Calculated properties

MgZnSi (space group F-43m) by PET-OMAD-S (machine-learned potential) → formation energy -0.01 eV per atom
In3GaS4Te2 (space group Cm) by HSE → formation energy -0.55 eV per atom